An ordered monolayer of the carboxylic acid C13H26O2 (R-COOH → RCOO* + H*, R = dodecyl, H* on a surface anion) on bare (110)-oriented RuO₂ surface (coverage 5.1 molecules nm⁻², 2 per surface cell) was studied in rev-vdW-DF2 (remark: this kind of calculation missed its lab check; r2SCAN+rVV10's magnetism here may be an artefact; not every molecule is bonded to the surface; protons moved, so the layer isn't quite the equation's product; without spin, though the layer may be magnetic), where its coating thickness t (highest atom of the surface before coating to highest atom of the monolayer, H ignored) equals 16.0 Å.

Within rev-vdW-DF2, an ordered monolayer of the thiol C4H10S (R-SH → RS* + ½ H2, R = butyl) on bare CoSi2(111), ending in a Si-Co-Si trilayer (coverage 3.28 molecules nm⁻², 2 per surface cell) (remark: this kind of calculation missed its lab check) is found to have a coating thickness t (highest atom of the surface before coating to highest atom of the monolayer, H ignored) of 4.9 Å.

Within rev-vdW-DF2, an ordered monolayer of the sulfonic acid C8H18O3S (R-SO3H → RSO3* + H*, R = octyl, H* on a surface anion) on bare hexagonal La₂O₃(0001) (coverage 3.74 molecules nm⁻², 2 per surface cell) (remark: this kind of calculation missed its lab check; includes a rearrangement of the surface) is found to have a coating thickness t (highest atom of the surface before coating to highest atom of the monolayer, H ignored) of 9.5 Å.

Within rev-vdW-DF2, an ordered monolayer of the thiol C12H23F3S (R-SH → RS* + ½ H2, R = 12,12,12-trifluorododecyl) on bare Pt(111) (5 molecules per nm², 1 per cell) (remark: this kind of calculation missed its lab check) is found to have a coating thickness t (highest atom of the surface before coating to highest atom of the monolayer, H ignored) of 16.3 Å.

Within rev-vdW-DF2, an ordered monolayer of the thiol C6H6S (R-SH → RS* + ½ H2, R = phenyl) on bare (110)-oriented RuAl surface (coverage 3.19 molecules nm⁻², 2 per surface cell) (remark: this kind of calculation missed its lab check; r2SCAN+rVV10's magnetism here may be an artefact; a ring has leant over, and binds through its carbons) is found to have a coating thickness t (highest atom of the surface before coating to highest atom of the monolayer, H ignored) of 4.0 Å.

Within rev-vdW-DF2, an ordered monolayer of the phosphonic acid C6H6F9O3P (R-PO(OH)2 → RPO3H* + H*, R = 1H,1H,2H,2H-perfluorohexyl, H* on a surface anion) on bare rutile SnO2(110) (2.33 molecules per nm², 1 per cell) (remark: this kind of calculation missed its lab check; sensitive to the slab's thickness; protons moved, so the layer isn't quite the equation's product) is found to have a coating thickness t (highest atom of the surface before coating to highest atom of the monolayer, H ignored) of 6.6 Å.

Within rev-vdW-DF2, an ordered monolayer of the amine C6H7N (R-NH2 → RNH2*, R = phenyl) on bare tetragonal SrTiO3(001), TiO2-ended (coverage 3.3 molecules nm⁻², 1 per surface cell) (remark: this kind of calculation missed its lab check) is found to have a coating thickness t (highest atom of the surface before coating to highest atom of the monolayer, H ignored) of 4.6 Å.

An ordered monolayer of the thiol C4H10S (R-SH → RS* + H*, R = butyl, H* on a surface anion) on pristine m-ZrO₂(001) (coverage 3.73 molecules nm⁻², 1 per surface cell) was studied in rev-vdW-DF2 (remark: this kind of calculation missed its lab check), where its coating thickness t (highest atom of the surface before coating to highest atom of the monolayer, H ignored) equals 4.7 Å.

Within rev-vdW-DF2, an ordered monolayer of the silanetriol C11H24O3Si (O-H* + R-Si(OH)3 → O-Si(OH)2R* + H2O, R = undec-10-enyl) on β-Si3N4(0001) with 6.0 OH and 6.0 NH per nm² (2 molecules per nm², 1 per cell) (remark: this kind of calculation missed its lab check; the silanes aren't cross-linked) is found to have a coating thickness t (highest atom of the surface before coating to highest atom of the monolayer, H ignored) of 6.8 Å.

Within rev-vdW-DF2, an ordered monolayer of the carboxylic acid C9H18O2 (R-COOH → RCOO* + ½ H2, R = octyl) on clean Pd(111) single-crystal surface (coverage 3.81 molecules nm⁻², 1 per surface cell) (remark: this kind of calculation missed its lab check; r2SCAN+rVV10's magnetism here may be an artefact) is found to have a coating thickness t (highest atom of the surface before coating to highest atom of the monolayer, H ignored) of 9.4 Å.

Within rev-vdW-DF2, an ordered monolayer of the phosphonic acid C7H9O3P (R-PO(OH)2 → RPO3H* + ½ H2, R = benzyl) on bare Mo(110) (4.09 molecules per nm², 2 per cell) (remark: this kind of calculation missed its lab check) is found to have a coating thickness t (highest atom of the surface before coating to highest atom of the monolayer, H ignored) of 7.5 Å.

An ordered monolayer of the phosphonic acid C18H39O3P (R-PO(OH)2 → RPO3* + H2, R = octadecyl) on bare Co(0001) (3.17 molecules per nm², 1 per cell) was studied in rev-vdW-DF2 (remark: this kind of calculation missed its lab check), where its coating thickness t (highest atom of the surface before coating to highest atom of the monolayer, H ignored) equals 15.1 Å.

An ordered monolayer of the amine C4H11N (R-NH2 → RNH2*, R = butyl) on clean Ta(110) single-crystal surface (coverage 3.72 molecules nm⁻², 2 per surface cell) was studied in rev-vdW-DF2 (remark: this kind of calculation missed its lab check), where its coating thickness t (highest atom of the surface before coating to highest atom of the monolayer, H ignored) equals 5.6 Å.

An ordered monolayer of the thiol C6H6S (R-SH → RS* + ½ H2, R = phenyl) on bare WC(0001), ending in W (coverage 3.9 molecules nm⁻², 2 per surface cell) was studied in rev-vdW-DF2 (remark: this kind of calculation missed its lab check; a ring has leant over, and binds through its carbons), where its coating thickness t (highest atom of the surface before coating to highest atom of the monolayer, H ignored) equals 5.0 Å.

An ordered monolayer of the phosphonic acid C4H11O3P (R-PO(OH)2 → RPO3H* + H*, R = butyl, H* on a surface anion) on bare (101̄0)-oriented AlN surface (coverage 3.24 molecules nm⁻², 1 per surface cell) was studied in rev-vdW-DF2 (remark: this kind of calculation missed its lab check; protons moved, so the layer isn't quite the equation's product), where its coating thickness t (highest atom of the surface before coating to highest atom of the monolayer, H ignored) equals 5.6 Å.

An ordered monolayer of the phosphonic acid C4H11O3P (R-PO(OH)2 → RPO3H* + H*, R = butyl, H* on a surface anion) on bare (100)-oriented MgO surface (coverage 3.25 molecules nm⁻², 2 per surface cell) was studied in rev-vdW-DF2 (remark: this kind of calculation missed its lab check), where its coating thickness t (highest atom of the surface before coating to highest atom of the monolayer, H ignored) equals 6.1 Å.